Simulation summary

A sheet of Sb4Se3Te3 (space group C2/m, no. 12) (thickness 1 layer) was studied in PBE+D3, where its EA equals 4.29 eV.

a ZnGa2S4(101) slab (space group I-42m, no. 121) (thickness t = 14.0 Å) was studied in HSE06@PBE, where its EA equals 3.99 eV.

Within r²SCAN+D3(BJ), an Al4P2AsSb(11-20) slab (space group R3m, no. 160) (thickness t = 6.1 Å) is found to have an EA of 5.05 eV.

Within DFT-PBEsol, the (010) surface of YScInN3 (space group Imm2) (4.7 Å film) is found to have an EA of 2.44 eV.

Within DFT-PBE, an α-KBH4(110) slab (space group F-43m, no. 216) (thickness t = 4.7 Å) is found to have an EA of 1.30 eV.

Within DFT-PBEsol, a HgTe(110) slab (space group F-43m, no. 216) (thickness t = 4.6 Å) is found to have an EA of 3.68 eV. In experiments on HgTe (F-43m), the electron affinity is 5.5 eV.

a CdHgTe2(11-20) slab (space group P3m1, no. 156) (thickness t = 6.9 Å) was studied in PBE+D3, where its EA equals 3.81 eV.

The (010) surface of Ga3AlN2P2 (space group Cm) (7.0 Å film) was studied in DFT-PBEsol, where its EA equals 3.82 eV.